Simulation summary

Calculations on ScZrRu3Ni3 (space group P-4m2, No. 115) with GGA-PBEsol yield a N(E) within ~0.2 eV of EF of 1.012 states/eV per atom.

With PW91, we obtain for SrAl2PbO6 (space group P4/mmm, No. 123) (under 16 GPa) a N(E) within ~0.2 eV of EF of 0.503 states/eV per atom.